DFT results

Within r²SCAN, tetragonal Ba2RuNbO6 (space group I41/amd) is found to have a D_calc of 7.00 g/cm^3, an energy relative to competing phases of 30 meV per atom, a cohesive energy of the solid of 6.06 eV per atom and a D(EF) of 0.17 per eV per atom. BaAl2O4 (space group P6322) was studied in the RPA on formation and cohesion (on r2SCAN's orbitals), where its formation energy in the random phase approximation equals -3.39 eV per atom and its cohesive energy in the random-phase approximation equals 5.97 eV per atom. As measured, BaAl2O4 (P63) has a formation enthalpy of -2326 kJ/mol.